[DFT-r2SCAN] BeCaHP in No. 156: formation energy from the elements = -0.89 eV atom⁻¹
[r2SCAN+rVV10] NaGa(CO3)(OH)2 in No. 74: average volume per atom = 10.0 Å3/atom
[DFT-r2SCAN] KNZn in No. 187: net magnetization = 0.00 Bohr magnetons per atom
[DFT-PBE] Nb2Bi in I4/mmm: average volume per atom = 20.6 Å3/atom
[HSEsol] ordered Li2Ba0.5Sr0.5Te2 in No. 164: average volume per atom = 29.1 Å3/atom
[r2SCAN+U] iron(II) titanate in No. 1: formation energy from the elements = -2.53 eV atom⁻¹; vs measured: FeTiO3 (ilmenite, R-3): formation enthalpy -1236.6 kJ/mol (298.15 K)
[r2SCAN+D4] O6P4S2 in No. 15: formation energy from the elements = -1.47 eV atom⁻¹
[r2SCAN+U] Co2Na3O5 in No. 5: formation energy from the elements = -1.43 eV atom⁻¹
[DFT-PBE] Cl6Cr2Cs in No. 227: formation energy from the elements = -1.30 eV atom⁻¹
[DFT-r2SCAN] Co4Sn2TaY in No. 141: net magnetization = 0.50 Bohr magnetons per atom
[r2SCAN+U] Ba2FeO6Zr in No. 225: average volume per atom = 13.6 Å3/atom
[r2SCAN+U+rVV10] thallium manganese chloride in No. 62: bulk modulus = 41 GPa
[DFT-r2SCAN] Al3Hf3NiPd2 in No. 189: ρ_calc = 9.82 g/cm^3, cohesive energy (E_coh) = 5.48 eV atom⁻¹, N(EF) = 0.247 per eV per atom
[DFT-r2SCAN] Mn2O6Re in No. 136 (remark: the magnetic order is undecided): largest site-resolved magnetic moment = 3.36 μ_B, magnetisation μ0M = 1.12 T, abs(P(EF)) = 100 %, energy change from FM to the most stable non-FM ordering = 2 meV per magnetic atom
[r2SCAN+U+rVV10] AsF8Mn in No. 5: ρ_calc = 3.93 g/cm^3, energy relative to competing phases = 62 meV atom⁻¹
[DFT-r2SCAN] NiO3Tc in No. 161: net magnetization = 0.00 Bohr magnetons per atom